First-principles data

Al2NbRu4Ti (space group R-3m), substitutional Ge on the Al site, 1 in every 8 substituted
functional: MACE-MPA-0 (machine-learned potential)
substitution energy: 0.36 eV